DFT results

According to harmonic transition-state theory on rev-vdW-DF2, scission of surface-bound SiBr2(CH3)2 into surface-bound SiBr2CH3 and CH3 on Mo(110) (remark: this method missed its lab check on barriers; the path may rise further; only an estimate, as no saddle converged; further bonds break past the saddle) has a log10 of the rate constant of the forward reaction in s⁻¹ at 200 °C of 11.1, a log10 of the rate constant of the forward reaction in s⁻¹ at 300 °C of 11.4, a log10 of the rate constant of the forward reaction in s⁻¹ at 400 °C of 11.5, a log10(k_rev/s⁻¹) at 300 °C, per site at unit coverages of 8.9 and a log10 of the reaction probability per incident gas molecule at 300 °C of 0.0.
According to harmonic transition-state theory on RPBE//rev-vdW-DF2, scission of surface-bound CH2CO into surface-bound CH2 and CO on Ru(10-15) (remark: the saddle is mainly another motion than the bond's breaking) has a log10 of the rate constant of the forward reaction in s⁻¹ at 200 °C of 11.4, a log10 of the rate constant of the forward reaction in s⁻¹ at 300 °C of 11.8, a log10 of the rate constant of the forward reaction in s⁻¹ at 400 °C of 12.2, a log10(k_rev/s⁻¹) at 300 °C, per site at unit coverages of 5.6 and a log10 of the reaction probability per incident gas molecule at 300 °C of 0.0.
At the harmonic transition-state theory on r2SCAN+rVV10//rev-vdW-DF2 level, cyclo[CH(SiI3)CHCHCHCH]* decomposition to adsorbed cyclopentadienyl and SiI3* over Si-terminated tetragonal MoSi2(112) (remark: the same calculation in rev-vdW-DF2 missed its lab check on barriers) shows a log10 of the rate constant of the forward reaction in s⁻¹ at 200 °C of -1.1, a log10 of the rate constant of the forward reaction in s⁻¹ at 300 °C of 1.6, a log10 of the rate constant of the forward reaction in s⁻¹ at 400 °C of 3.5 and a log10 of the reaction probability per incident gas molecule at 300 °C of -0.1.
According to harmonic transition-state theory on rev-vdW-DF2, *IrF6 → *IrF5 + *F on NH*-precovered Ir(111), 5.8 NH* nm⁻² (surface cell area 1.03 nm²) (remark: this method missed its lab check on clean surfaces' barriers; the layer rearranges into a higher form than its reference, and a lower one may exist; may be too fast, as any rise to the separated fragments isn't counted) has a log10 of the rate constant of the forward reaction in s⁻¹ at 200 °C of 7.0, a log10 of the rate constant of the forward reaction in s⁻¹ at 300 °C of 7.9, a log10 of the rate constant of the forward reaction in s⁻¹ at 400 °C of 8.6 and a log10 γ (reaction probability per gas-phase collision with the surface, no blocking by the layer, 300 °C) of 0.0.
At the harmonic transition-state theory on rev-vdW-DF2 level, the reaction cyclo[CH2CH2CHCHCH]* → CpH* + H* on Ni/Si-terminated NiSi(010) (axes b < a < c) (remark: this method missed its lab check on barriers) shows a log10 of the rate constant of the forward reaction in s⁻¹ at 200 °C of 10.5, a log10 of the rate constant of the forward reaction in s⁻¹ at 300 °C of 11.0, a log10 of the rate constant of the forward reaction in s⁻¹ at 400 °C of 11.3 and a log10(k_rev/s⁻¹) at 300 °C, per site at unit coverages of 6.6.
At the harmonic transition-state theory on r2SCAN+rVV10//rev-vdW-DF2 level, the dissociation of adsorbed CHCHCHC to adsorbed CHCHC and CH on Si-terminated TiSi(210) (lattice constants b < c < a) (remark: the same calculation in rev-vdW-DF2 missed its lab check on barriers) shows a log10 of the rate constant of the forward reaction in s⁻¹ at 200 °C of -5.0, a log10 of the rate constant of the forward reaction in s⁻¹ at 300 °C of -1.8, a log10 of the rate constant of the forward reaction in s⁻¹ at 400 °C of 0.5 and a log10(k_rev/s⁻¹) at 300 °C, per site at unit coverages of 1.7.
According to harmonic transition-state theory on RPBE//rev-vdW-DF2, scission of surface-bound CF3C(O)CC(CF3)O into surface-bound CC(CF3)O and CF3CO on Rh(111) has a log10 of the rate constant of the forward reaction in s⁻¹ at 200 °C of 4.2, a log10 of the rate constant of the forward reaction in s⁻¹ at 300 °C of 5.6, a log10 of the rate constant of the forward reaction in s⁻¹ at 400 °C of 6.7 and a log10(k_rev/s⁻¹) at 300 °C, per site at unit coverages of 3.7.
According to harmonic transition-state theory on r2SCAN+rVV10//rev-vdW-DF2, the reaction Mo(NH)F* + H* → Mo(NH)* + HF* on Mo/N-terminated β-Mo2N(001) (remark: the same calculation in rev-vdW-DF2 missed its lab check on barriers; the barrier may be far too high, as the path may not begin at the reactant's lowest pose) has a log10 of the forward reaction rate per site in s⁻¹ at unit coverages and 200 °C of -18.5, a log10 of the forward reaction rate per site in s⁻¹ at unit coverages and 300 °C of -12.8 and a log10 of the forward reaction rate per site in s⁻¹ at unit coverages and 400 °C of -8.9.
According to harmonic transition-state theory on rev-vdW-DF2, the reaction Ti(N(CH3)2)Cl* → Ti(N(CH3)2)* + Cl* on N/Ti-terminated TiN(100) (remark: this method missed its lab check on barriers) has a log10 of the rate constant of the forward reaction in s⁻¹ at 200 °C of -4.2, a log10 of the rate constant of the forward reaction in s⁻¹ at 300 °C of -1.2, a log10 of the rate constant of the forward reaction in s⁻¹ at 400 °C of 0.9 and a log10(k_rev/s⁻¹) at 300 °C, per site at unit coverages of 12.3.
According to harmonic transition-state theory on optB88-vdW//rev-vdW-DF2, the surface reaction TiBr3* → TiBr2* + Br* on the Al-terminated γ-TiAl(110) surface (remark: the same calculation in rev-vdW-DF2 missed its lab check on barriers) has a log10 of the rate constant of the forward reaction in s⁻¹ at 200 °C of 9.1, a log10 of the rate constant of the forward reaction in s⁻¹ at 300 °C of 9.7, a log10 of the rate constant of the forward reaction in s⁻¹ at 400 °C of 10.1 and a log10(k_rev/s⁻¹) at 300 °C, per site at unit coverages of 11.6.
At the harmonic transition-state theory on r2SCAN+rVV10//rev-vdW-DF2 level, cleavage of hydrogen from surface-bound CH3CHC, with CH2CHC and H both staying adsorbed, on RuAl(100) terminated by aluminum (remark: the same calculation in rev-vdW-DF2 missed its lab check on barriers) shows a log10 of the rate constant of the forward reaction in s⁻¹ at 200 °C of 0.7, a log10 of the rate constant of the forward reaction in s⁻¹ at 300 °C of 2.6, a log10 of the rate constant of the forward reaction in s⁻¹ at 400 °C of 4.1 and a log10(k_rev/s⁻¹) at 300 °C, per site at unit coverages of 3.3.
According to harmonic transition-state theory on r2SCAN+rVV10//rev-vdW-DF2, the reaction TiI4* + SiI3* → TiI3* + SiI4* on Si-terminated C49-TiSi2(021) (axes a < c < b) (remark: the same calculation in rev-vdW-DF2 missed its lab check on barriers; the surface itself rearranges; an adsorbate has partly split; close to its periodic image, so may depend on the cell's size; further bonds break past the saddle) has a log10 of the forward reaction rate per site in s⁻¹ at unit coverages and 200 °C of 1.4, a log10 of the forward reaction rate per site in s⁻¹ at unit coverages and 300 °C of 3.6 and a log10 of the forward reaction rate per site in s⁻¹ at unit coverages and 400 °C of 5.1.